Simulation summary

## Si(111):H, reaction SiHCl(g) + H* → SiH2Cl* (insertion in a surface bond) at a surface Si atom, slab area 1.15 nm² per cell
r2SCAN+rVV10 results
remark: not checked against measurements
initial-state adsorption energy ΔE_ads (negative if energetically favourable): -0.77 eV
final-state energy referenced to the separated reactants: -2.55 eV

## adsorbed MoO2Cl2 on Mo(110) with preadsorbed Cl at 8.0 atoms/nm², cell cross-section 1.12 nm^2
optB88-vdW//rev-vdW-DF2 results
remark: the same calculation in rev-vdW-DF2 missed its lab check on clean surfaces; the layer rearranges into a higher form than its reference, and a lower one may exist; it may split as it lands
shift in adsorption energy vs. the clean surface (positive if weaker): 3.56 eV

## O diffusing along the (11-22)[1-100] STGB of hcp Ru
RPBE results
remark: the same calculation in r2SCAN missed its lab check
activation energy for diffusion along [1-100] (including any defect formation energy): 1.03 eV
activation energy for diffusion along [11-2-3] (including any defect formation energy): 0.68 eV
activation energy in the easiest direction minus the bulk value: -0.31 eV
minimum Q_gb plus segregation energy, relative to lattice diffusion: -0.90 eV

## the gas-phase reaction GeH4 + HF → GeH3F + H2
CCSD(T)//PBE0-D3(BJ) results
ΔH_rxn at 298 K: -33.0 kJ/mol

## ordered Hf0.5Zr0.5O2 (Pc, No. 7), Pt substituting for Hf, spin-polarized, total moment 1 μB at charge state -5 and 0 μB at charge state -6
r2SCAN meta-GGA results
remark: it has rearranged away from the named sites; one charge is never the lowest (negative U); an unsure charge correction; the host also self-traps holes; such energies were too low in their lab check
vertical emission energy for radiative hole capture at charge state -6: 2.40 eV
Franck-Condon photoionization energy for hole release from charge -5: 4.42 eV

## F-atom loss on electron ionization of gaseous SiF2(OH)2 (products: SiF(OH)2⁺ + F + 2 e⁻)
ωB97M-V//ωB97X-D3(BJ) results
remark: not checked against measurements
minimum energy thermochemically required for the reaction at 0 K: 14.38 eV

## a-TiO2 with a surface OH coverage of 4.1 per nm², reaction OH* + EtOH → OEt* + H2O (EtOH = ethanol), simulation cell cross-section 1.46 nm²
optB88-vdW//r2SCAN+rVV10 results
remark: r2SCAN+rVV10 missed its lab check on barriers; a lower path may exist; one patch of a glass that a learned potential made; the saddle may be that of another motion
activation energy E_a referenced to the adsorbed state: 0.48 eV
energy of the transition state with respect to the separated reactants: -0.68 eV

## a regular Al-O bond near the interface of amorphous Al2O3 on bixbyite In2O3(001), 2.0 Å into the amorphous Al2O3 from interface 2, total charge 0, reaction: Al-O + H2 → Al-H + H-O
r2SCAN + transition-state theory with a kT/h prefactor results
remark: one path at one site in one model; may include a change elsewhere in the stack; an end point may not be fully relaxed; the path dips below its start; not checked against measurements
log10 of the zero-point-energy-corrected forward reaction frequency in Hz (s⁻¹) at 125 °C: 10.1
log10 of the zero-point-energy-corrected forward reaction frequency in Hz (s⁻¹) at 400 °C: 11.5